crystal & symmetry & case & theory & remark & result & expt. \\
\hline
laitakarite (Bi4Se3) & - & under biaxial strain of -1% in the (10-10) plane & r2SCAN+D3(BJ) & - & lattice constant c 40.38 Å; density 8.408 g/cm³; mean distance to the nearest neighbour 2.939 Å; shortest distance from Bi to its first shell of neighbours 2.876 Å; longest distance from Bi to its first shell of neighbours 3.082 Å; strain normal to the (10-10) plane 0.795 % & unstrained Bi4Se3 (hexagonal axes, R-3m): a = 4.27, c = 40 Å (single crystal, X-ray diffraction) \\
ordered Ga0.2Al0.8N & I-4 & +1% axial strain in the [110] direction & PBEsol & - & lattice constant c 4.380 Å; density 3.845 g/cm³; mean distance to the nearest neighbour 1.900 Å; shortest distance from Ga to its first shell of neighbours 1.954 Å; longest distance from Ga to its first shell of neighbours 1.957 Å; mean transverse strain -0.296 % & - \\
CdHg3Te4 & I-42m & +1% biaxial strain in the (100) plane & r²SCAN & - & lattice constant c 13.28 Å; density 7.131 g/cm³; mean distance to the nearest neighbour 2.848 Å; shortest distance from Hg to its first shell of neighbours 2.852 Å; longest distance from Hg to its first shell of neighbours 2.853 Å; strain normal to the (100) plane -1.420 % & - \\
CO2 & C2/c & under 3 GPa pressure & r2SCAN+D3(BJ) & doubtful & lattice constant c 4.753 Å; change in volume -18.92 % & - \\
InNF & C2/m & - & rVV10 & doubtful & lattice constant c 9.702 Å & - \\
Ta2O5 & Pnma & - & r²SCAN & doubtful: two programs disagree under PBEsol & lattice constant c 9.956 Å & - \\
CsGeO6I & P312 & - & r²SCAN & - & lattice constant c 6.870 Å; density 4.704 g/cm³ & - \\
K2UO4 & I4/mmm & under biaxial strain of +3% in the (100) plane & r²SCAN & - & lattice constant c 13.60 Å; density 4.827 g/cm³; mean distance to the nearest neighbour 2.266 Å; shortest distance from O to its first shell of neighbours 1.928 Å; longest distance from O to its first shell of neighbours 2.235 Å; strain normal to the (100) plane -0.839 % & unstrained K2UO4 (tetragonal, I4/mmm): a = 4.31, c = 13.09 Å (powder X-ray diffraction) \\
Pd2Pt2Al & I4/mmm & +1% uniaxial strain along [100] & r²SCAN & - & lattice constant c 18.20 Å; density 14.20 g/cm³; mean distance to the nearest neighbour 2.644 Å; shortest distance from Pd to its first shell of neighbours 2.554 Å; longest distance from Pd to its first shell of neighbours 2.861 Å; mean transverse strain -0.387 % & - \\
Ni2AuSn4 & R-3m & under biaxial strain of +3.6% in the (11-20) plane & r²SCAN & - & lattice constant c 27.57 Å; density 9.140 g/cm³; mean distance to the nearest neighbour 2.660 Å; shortest distance from Au to its first shell of neighbours 2.743 Å; longest distance from Au to its first shell of neighbours 2.918 Å; strain normal to the (11-20) plane -3.306 % & - \\
Co6LiZnGa4 & I4/mmm & +1% biaxial strain in the (100) plane & r²SCAN & - & lattice constant c 17.02 Å; density 8.497 g/cm³; mean distance to the nearest neighbour 2.425 Å; shortest distance from Li to its first shell of neighbours 2.462 Å; longest distance from Li to its first shell of neighbours 2.845 Å; strain normal to the (100) plane -0.591 % & - \\
Hf4MnCu & P4/mmm & -1% axial strain in the [100] direction & PBEsol & - & lattice constant c 10.72 Å; density 13.06 g/cm³; mean distance to the nearest neighbour 2.756 Å; shortest distance from Cu to its first shell of neighbours 2.810 Å; longest distance from Cu to its first shell of neighbours 3.160 Å; mean transverse strain 0.323 % & - \\
C14 TaCo2 & P6_3/mmc & under biaxial strain of +3.6% in the (10-10) plane & r²SCAN & - & lattice constant c 7.984 Å; density 12.82 g/cm³; mean distance to the nearest neighbour 2.462 Å; shortest distance from Co to its first shell of neighbours 2.321 Å; longest distance from Co to its first shell of neighbours 2.453 Å; strain normal to the (10-10) plane -2.637 % & unstrained TaCo2 (α, MgZn2 type, P63/mmc): a = 4.797, c = 7.827 Å (X-ray diffraction), density 12.73 g/cm³ (X-ray density, X-ray diffraction) \\
α-Pt2Si & - & under biaxial strain of +1.2% in the (100) plane & r²SCAN & - & lattice constant c 6.036 Å; density 14.84 g/cm³; mean distance to the nearest neighbour 2.466 Å; shortest distance from Si to its first shell of neighbours 2.466 Å; longest distance from Si to its first shell of neighbours 2.496 Å; strain normal to the (100) plane -1.396 % & unstrained Pt2Si (I4/mmm): density 16.268 g/cm³ (X-ray); unstrained Pt2Si (ZrH2 type, I4/mmm): a = 3.93, c = 5.92 Å \\
SnNS3 & R-3 & -1.2% axial strain in the [11-20] direction & r2SCAN+rVV10 & - & lattice constant c 21.68 Å; density 3.805 g/cm³; mean distance to the nearest neighbour 1.894 Å; shortest distance from N to its first shell of neighbours 1.689 Å; longest distance from N to its first shell of neighbours 1.697 Å; mean transverse strain 0.593 % & - \\
Ti3TaAl2C2 & P3m1 & under biaxial strain of -0.75% in the (10-10) plane & r²SCAN & - & lattice constant c 13.70 Å; density 6.061 g/cm³; mean distance to the nearest neighbour 2.295 Å; shortest distance from Ti to its first shell of neighbours 2.094 Å; longest distance from Ti to its first shell of neighbours 2.116 Å; strain normal to the (10-10) plane 0.351 % & - \\